At the r²SCAN+rVV10 level, C<sub>12</sub>H<sub>24</sub>HgI<sub>2</sub>O<sub>6</sub> (C2/m, #12) shows an EFG V<sub>zz</sub> (Hg) of -46.5 ×10²¹ V/m², a Hg quadrupolar asymmetry parameter η<sub>Q</sub> of 0.01, a Hg NQCC (absolute value) of 435 MHz and a frequency of the uppermost Hg NQR line of 218 MHz.
At the DFT-r2SCAN level, PtNi<sub>5</sub>Sc<sub>6</sub> (Cmmm, #65) shows an EFG V<sub>zz</sub> (Pt) of -1.56 ×10²¹ V/m² and a Pt quadrupolar asymmetry parameter η<sub>Q</sub> of 0.38.
At the DFT-r2SCAN level, LaCa (P-3m1, #164) shows an EFG V<sub>zz</sub> (Ca) of -0.36 ×10²¹ V/m², a Ca quadrupolar asymmetry parameter η<sub>Q</sub> of 0.00, a Ca NQCC (absolute value) of 0.351 MHz, a frequency of the uppermost Ca NQR line of 0.075 MHz, an EFG V<sub>zz</sub> (La) of -0.47 ×10²¹ V/m² and a La quadrupolar asymmetry parameter η<sub>Q</sub> of 0.00.
According to DFT-r2SCAN, ZnPt<sub>2</sub>Ba (R-3m, #166) has an EFG V<sub>zz</sub> (Pt) of 28.8 ×10²¹ V/m² and a Pt quadrupolar asymmetry parameter η<sub>Q</sub> of 0.00.
According to DFT-r2SCAN, Ir2ZnGe (P4/mmm) has an EFG V<sub>zz</sub> (Ir) of -11.8 ×10²¹ V/m², an Ir quadrupolar asymmetry parameter η<sub>Q</sub> of 0.13, an Ir NQCC (absolute value) of 233 MHz and a frequency of the uppermost Ir NQR line of 117 MHz.
At the DFT-r2SCAN level, Ba12SrAu6 (Im-3) shows an EFG V<sub>zz</sub> (Au) of 20.9 ×10²¹ V/m².
According to DFT-r2SCAN, HgK<sub>2</sub>RbF<sub>6</sub> (P2<sub>1</sub>/c, #14) has an EFG V<sub>zz</sub> (Hg) of -20.6 ×10²¹ V/m², a Hg quadrupolar asymmetry parameter η<sub>Q</sub> of 0.12, a Hg NQCC (absolute value) of 193 MHz and a frequency of the uppermost Hg NQR line of 96.7 MHz.
At the DFT-r2SCAN level, IrNdGe (Pnma, #62) shows an EFG V<sub>zz</sub> (Ir) of 21.7 ×10²¹ V/m², an Ir quadrupolar asymmetry parameter η<sub>Q</sub> of 0.20, an Ir NQCC (absolute value) of 429 MHz and a frequency of the uppermost Ir NQR line of 216 MHz.
At the DFT-r2SCAN level, Pt2ZnSi2 (C2/m) shows an EFG V<sub>zz</sub> (Pt) of 16.0 ×10²¹ V/m² and a Pt quadrupolar asymmetry parameter η<sub>Q</sub> of 0.80.
At the DFT-r2SCAN level, Ba8Pd3Au2 (Cmmm) shows an EFG V<sub>zz</sub> (Au) of 2.77 ×10²¹ V/m², an Au quadrupolar asymmetry parameter η<sub>Q</sub> of 0.10, an Au NQCC (absolute value) of 36.6 MHz and a frequency of the uppermost Au NQR line of 18.3 MHz.
At the r²SCAN+rVV10 level, AuKCs<sub>2</sub>O<sub>2</sub> (P4<sub>2</sub>/mnm, #136) shows an EFG V<sub>zz</sub> (Au) of -59.1 ×10²¹ V/m², an Au quadrupolar asymmetry parameter η<sub>Q</sub> of 0.01, an Au NQCC (absolute value) of 782 MHz and a frequency of the uppermost Au NQR line of 391 MHz.
According to DFT-r2SCAN, Sn<sub>3</sub>IrMg (C2/m, #12) has an EFG V<sub>zz</sub> (Ir) of 7.09 ×10²¹ V/m² and an Ir quadrupolar asymmetry parameter η<sub>Q</sub> of 0.54.
According to r²SCAN+U, HgPuV2O8 (C2/m) has an EFG V<sub>zz</sub> (Hg) of -53.9 ×10²¹ V/m², a Hg quadrupolar asymmetry parameter η<sub>Q</sub> of 0.25, a Hg NQCC (absolute value) of 505 MHz and a frequency of the uppermost Hg NQR line of 255 MHz.
At the DFT-r2SCAN level, AuAgLa<sub>2</sub>Ge<sub>2</sub> (P-6m2, #187) shows an EFG V<sub>zz</sub> (Au) of 43.7 ×10²¹ V/m², an Au quadrupolar asymmetry parameter η<sub>Q</sub> of 0.00, an Au NQCC (absolute value) of 578 MHz and a frequency of the uppermost Au NQR line of 289 MHz.
At the DFT-r2SCAN level, Ni3Pt (P63/mmc) shows an EFG V<sub>zz</sub> (Pt) of -0.41 ×10²¹ V/m² and a Pt quadrupolar asymmetry parameter η<sub>Q</sub> of 0.00.
At the r²SCAN+rVV10 level, Cs2HgTaBr6 (Pmmn) shows an EFG V<sub>zz</sub> (Hg) of 3.39 ×10²¹ V/m² and a Hg quadrupolar asymmetry parameter η<sub>Q</sub> of 0.10.